| compound | symmetry | method | result |
|---|---|---|---|
| La3Co2O9 | Cc | r2SCAN+U shifted to the HSE06 gap | refractive index at long wavelengths 2.71; electronic permittivity 7.37; refractive index at 589 nm 3.28; birefringence at long wavelengths 0.085; birefringence at 589 nm 0.479; onset of direct absorption at 1 per μm 1.91 eV |
| Y2ZrN3 | P-3m1 | DFT-r2SCAN | shear modulus 147 GPa; Young's modulus 354 GPa; Poisson ratio 0.21; density 6.33 g/cm³; hydrostatic bulk modulus 200 GPa; universal anisotropy index 0.02 |